| Compound | Symmetry | System | Theory | Remark | Result |
|---|---|---|---|---|---|
| Al(CH2CHCH2)(C2H5)(a) → Al(CH2CHCH2)(a) + C2H5(a), NiAl(110), Al/Ni termination | - | - | harmonic transition-state theory on rev-vdW-DF2 | this method missed its lab check on barriers | log10 of the forward rate constant in s⁻¹ at 200 °C 4.3; log10 of the forward rate constant in s⁻¹ at 300 °C 5.8; log10 of the forward rate constant in s⁻¹ at 400 °C 6.9; log10(k_rev/s⁻¹) at 300 °C, per site at unit coverages 9.7 |
| gas-phase ion-pair formation e⁻ + GeH2(SMe2) → GeH2⁻ + Me2S⁺ + e⁻ | - | - | r²SCAN-D4//ωB97X-D3(BJ) | not checked against measurements | thermochemical threshold at 0 K 8.24 eV |
| antipolar orthorhombic Pbca ZrO2 with a germanium cation fraction of 6.25% | - | εxx = εyy = +3% referred to the polar phase's (111) plane, this phase's own lowest-energy orientation, one SQS realization, Zr30Ge2O64 | r²SCAN | not checked against measurements | shortest lattice parameter of the pseudocubic cell 5.108 Å; pseudocubic lattice parameter bpc, with apc ≤ bpc ≤ cpc 5.206 Å; longest pseudocubic lattice parameter 5.284 Å |
| *CH3CO → *CH2CO + *H over Mo(110) | - | - | RPBE//rev-vdW-DF2 | not checked against measurements | reaction energy with each species adsorbed separately -0.11 eV |
| Ru(10-10) surface carrying 4.4 adsorbed oxygen atoms per nm², with no termination before adsorption | - | removal of one surface atom as RuO3(g), 0.92 nm² supercell | r²SCAN+rVV10 | not checked against measurements; an upper bound; r2SCAN+rVV10's magnetism here may be an artefact | removal energy of the most easily removed site found, with surface species providing any ligands 9.48 eV |
| gas-phase reaction Al(CH3CH(CH2)CH3)2F → Al(CH3CH(CH2)CH3)(CH3CHCH2)F + CH3 | - | - | optB88-vdW//PBE0-D3(BJ) | not checked against measurements | molar enthalpy of reaction at 298 K 303.1 kJ/mol |
| monoclinic ZrO2 | P21/c | F on O's site, threefold O site, charge +1 | r²SCAN | - | off-centre shift of fluorine relative to the lattice site 0.06 Å |
| gaseous As(SH)⁺ | - | doublet, cation of: (sulfanyl)arsenic | ωB97X-D3(BJ) | - | Hirshfeld partial charge on arsenic 0.64 e; Hirshfeld charge of the sulfanyl group 0.36 e; Hirshfeld Nα − Nβ for the As atom 0.92; Hirshfeld spin population on the sulfanyl ligand 0.08 |
| pseudomorphic V/Hf(0001) | - | - | PBEsol | the same calculation in r2SCAN+rVV10 missed its lab check on wetting; the program warned about an electronic state | cohesive energy per atom of the first monolayer on the substrate, including film–substrate bonding, vs. free atoms (positive = bound) 5.03 eV |
| InGaZnO4 (amorphous) | - | Zn atom (bonded to 4 O and 1 H; to 5 O without the defect; 2.21 Å from the defect) at an O vacancy holding one H (charge +1; as H on metal; the missing O was bonded to 2 In and 2 Zn; nearest metals In at 2.0 Å, Zn at 2.2 Å, Zn at 2.2 Å, In at 2.6 Å and Zn at 3.2 Å) | r²SCAN | not checked against measurements; a learned potential made the glass; without the cell's charged background, about 0.2 eV higher per unit of positive charge; with the core hole its sign may differ | initial-state ΔBE(Zn 1s) vs. the Zn mean in the defect-free film 0.42 eV; initial-state Zn 1s core-level shift (CLS) from the same atom's binding energy in the pristine structure 0.54 eV |
| H3PO4 + SiF(OH)(OSiH3)2 → SiF(OH)(OSiH3)(OP(O)(OH)2) + SiH3(OH) in water | - | undissociated species, c = 1 mol/L, pure H2O as implicit solvent only | LC-ωPBE-D3(BJ)/SMD//B3LYP-D4 | checked against only a few measurements | change in Gibbs energy on reaction at 25 °C 14.2 kJ/mol |
| HCl on the hydroxylated (0001) face of alpha-phase Al2O3 bearing 15.3 bridging OH nm⁻² | - | intact molecule, surface coverage 0.73 nm^-2 | r²SCAN+rVV10 | at best metastable, as a reacted form is lower in r2SCAN+rVV10 | surface deformation energy 0.19 eV; E(adsorbate in adsorbed geometry) − E(relaxed free adsorbate) 0.14 eV; interaction energy between the distorted adsorbate and distorted surface -0.83 eV; nonlocal dispersion component of E_ads -0.12 eV; ΔZPE_ads 0.05 eV; maximum harmonic frequency of the adsorbate 1724 cm-1 |
| OH-terminated amorphous HfO2 (6.7 OH nm⁻²) | - | reaction O-H* + Hf(OtBu)4 → O-Hf(OtBu)3* + tBuOH (Hf(OtBu)4 = tetrakis(tert-butoxo)hafnium) at a full inhibitor layer of acetylacetone (enol) (bound by Hacac + OH* → C5H7O2* + H2O; 3.3 per nm²), at a gas pressure of 10 Pa, in a 1.19 nm² simulation cell | transition-state theory on ωB97M-V//r²SCAN+rVV10 | not checked against measurements; crowded by its periodic images; from a constrained structure, not a true saddle; one patch of a glass that a learned potential made; with estimated vibrations | base-10 logarithm of the unimolecular rate constant from the adsorbed state in s⁻¹ at 250 °C -31.1 |
| gas-phase DEA channel ZrCl2(OH) + e⁻ → ZrCl2 + OH⁻ | - | - | ωB97M-V//ωB97X-D3(BJ) | not checked against measurements | thermochemical threshold at 0 K 4.00 eV |
| alpha-quartz SiO2 | P3221 | Al on Si's site next to As on Si's site, charge +1, spin 1/2, about C1 symmetry, nucleus: Al with 4 O at 1.68 to 1.81 Å, part of the defect, 1.81 Å from the atom with the most spin | r²SCAN on HSE06 geometries | HSE06, which gave the structure, may spread the hole too far | Voronoi atomic spin population ρ -0.013 electrons |
| wurtzite-type GaN containing Ge at 6.25% of cation sites and charge-balancing cation vacancies at 2.08% of cation sites | - | zero pressure, one Ga44Ge3N48 SQS | HSE06 | this method missed its lab check | theoretical energy gap (counting any defect levels) 2.1 eV |
| bare Cu(111) substrate | - | ordered monolayer of the sulfonic acid C4H10O3S (R-SO3H → RSO3* + ½ H2, R = butyl), 5.21 molecules/nm², 2 per cell | optB88-vdW on rev-vdW-DF2 geometries | this kind of calculation missed its lab check; such changes were mostly too negative; noisy by about 0.05 eV | coating-induced work function change -0.47 eV |
| tungsten disilicide | #139 | ruthenium hopping between interstitial positions | RPBE on r²SCAN geometries | not checked against measurements | migration barrier within the (001) plane 2.76 eV; migration energy for three-dimensional diffusion 2.98 eV |
| monoclinic (P21/c) HfO2 with Sn on 12.5% of the cation sites | - | stress-free, one quasi-random Hf28Sn4O64 cell | r²SCAN+rVV10 | - | average Bader charge of Sn 2.61 e; average Bader charge of Hf 2.72 e; average Bader charge of O -1.36 e |
| 2H-molybdenum disulfide | - | substitutional nitrogen impurity at the sulfur site, 2H polytype, at the measured lattice, charge 0, C3v symmetry, local vibrational mode: the highest of 3 | r²SCAN | - | harmonic vibrational wavenumber 598 cm-1; localised-mode wavenumber in the harmonic approximation for ¹⁵N rather than ¹⁴N on the defect's N site 580 cm-1 |
| silicon carbide | #186 | Na_i at the C-terminated core of the 90° Shockley partial of a basal-plane dislocation, 4H polytype, Burgers vector 1/3⟨1-100⟩, line along ⟨11-20⟩, glide plane (0001), core structure: glide set, with the double-period reconstruction, one defect per 12.3 Å of line | HSE06 on r²SCAN geometries | the same calculation in r2SCAN missed its lab check in Si | defect–dislocation binding energy for q = +1, positive for attraction 2.01 eV |
| transition state of the gas-phase ligand exchange Ir(acac)(CO)2 + SiH2Cl2 → IrH(CO)2 + SiHCl2OC(CH3)(CHC(CH3)(O)) | - | singlet path; acac: acetylacetonate | ωB97X-D3(BJ) | - | magnitude of the imaginary wavenumber 84 cm-1; d(Ir–Si) of the additional bond between the reactants 2.83 Å; Mayer bond index of the additional Ir–Si bond joining the two reactants 0.17; q_Hirshfeld (first reactant fragment) 0.15 e |
| amorphous Ga2O3 | - | Ga atom (bonded to 5 O at 1.85 to 2.23 Å), defect-free, quenched sample 3 | r²SCAN with semicore states | such values missed their lab check; a learned potential made the glass | ⁷¹Ga quadrupole coupling C_Q (eQV_zz/h) -18.8 MHz |
| amorphous WO3 with 4.1 OH per nm² (a model of tungsten's native oxide) versus amorphous SiO2 with 4.1 OH per nm² | - | initial uptake of HfCl4 after the inhibitor bis(dimethylamino)dimethylsilane (100 Pa; a layer with a one-molecule gap in each cell wherever it stays), precursor at 10 Pa | transition-state theory on r²SCAN+rVV10 (no better than guessing on published processes) | this method missed its lab check on sticking probabilities; first steps on ideal surfaces, not a film's selectivity; one patch of a glass that a learned potential made; the slab has a lower form; this approach missed its lab check on selectivity; uptake on SiO2 may be too high; uptake on oxidised W may be too high | log10(rate on oxidised W / rate on SiO2) at 150 °C 0.1; log10(rate on oxidised W / rate on SiO2) at 250 °C 0.5; log10(rate on oxidised W / rate on SiO2) at 350 °C 1.1 |
| an O vacancy holding one H in amorphous In-Ga-Zn oxide (In:Ga:Zn = 1:2:1) | - | - | HSE06 | a learned potential made the glass; not checked against measurements; the RPA puts such levels lower in energy; some of its traps are shallow in r2SCAN, and may ionise in a larger cell | site-to-site variation (standard deviation) of the +1/-1 defect level 0.32 eV; site-to-site standard deviation of the +1/-1 thermodynamic transition level, allowing any energy-lowering hop in each charge state 0.29 eV |
| β-Si3N4 | P63/m | C on Si's site next to P on Si's site, charge +1, Cs symmetry, local vibrational mode: the 5th highest of 5, in a phonon gap | r²SCAN | - | fraction of the mode's kinetic energy localized on the defect's C atom 0.02; proportion of the vibrational mode's kinetic energy carried by an N neighbour 1.41 Å away from the C of the defect (lesser share of 2 such neighbours) 0.02 |
| rutile cell of 8 TiO2 formula units with substitution of 1 Al for Ti and 1 F for O | - | epitaxial (001) film at a biaxial strain of 0%, most stable of the arrangements tested, Cm phase | HSE06 on r²SCAN+rVV10 geometries | not checked against measurements | theoretical energy gap 3.6 eV |
| amorphous InGaZnO_x (In/Ga/Zn molar ratio 3/1/1) | - | O atom (bonded to 2 In and 2 Ga; to 2 In and 1 Ga without the defect; 3.57 Å from the defect) at interstitial H (charge -1; as H on metal; nearest metals Ga at 1.7 Å, In at 1.8 Å, Zn at 2.7 Å, In at 3.2 Å and In at 3.3 Å) | r²SCAN | not checked against measurements; a learned potential made the glass; usually not the lowest form at this charge; without the cell's charged background, about 0.2 eV higher per unit of positive charge; with the core hole its sign may differ | initial-state ΔBE(O 1s) vs. the O mean in the defect-free film 0.51 eV; initial-state O 1s core-level shift (CLS) from the same atom's binding energy in the pristine structure -0.12 eV |
| the gas-phase dissociative ionization e⁻ + SnCl(NMe2) → Sn(NMe2) + Cl⁺ + 2 e⁻ | - | - | B2GP-PLYP-D3(BJ)//ωB97X-D3(BJ) | not checked against measurements | thermochemical threshold at 0 K 17.00 eV |
| aqueous cleavage of the Si-O bond of Si(OH)3-OH by HF with acetic acid | - | 3 extra explicit H2O, [preassociated etchant] = 1 M, associative mechanism | B3LYP-D4/C-PCM | this method missed its lab check | Gibbs free energy at 25 °C of the upper point relative to the lower point (points taken from the ωB97M-V barrier) 44.3 kJ/mol |
| amorphous InGaZnO_x (In/Ga/Zn molar ratio 5/1/6) | - | Zn atom (bonded to 4 O; 3.18 Å from the defect) at interstitial H (charge -1; as H on metal; nearest metals Zn at 1.9 Å, In at 2.0 Å, In at 2.2 Å, Zn at 3.2 Å and Ga at 3.3 Å) | r²SCAN | such values missed their lab check; a learned potential made the glass; usually not the lowest form at this charge | electric quadrupole interaction constant C_Q(⁶⁷Zn) -25.9 MHz; ηQ 0.82 |
| O-vacancy defect near the interface of an amorphous Al2O3 film on amorphous InGaZnO4 | - | mixed Ga/In/Zn coordination (2/1/1), 6.6 Å inside a-InGaZnO4 from interface 2 | HISS | one site in one model; a metastable level in HSE06; the glass itself may hold the carrier; includes a wider rearrangement of the stack; not converged with the cell's size; the same calculation in HSE06 missed its lab check | thermodynamic charge-state transition energy (+1/0) measured from the valence band top of amorphous InGaZnO4 2.84 eV |